| crystal | space group | system | functional | volume per atom [Å3/atom] |
|---|---|---|---|---|
| AuRuTi4 | P4/mmm | [001] axis strained uniaxially by +2.4% | PET-OMat-S (machine-learned potential) | 16.4 |
| indium tellurate | Cmce | - | MACE-MPA-0+D3(BJ) (machine-learned potential) | 12.3 |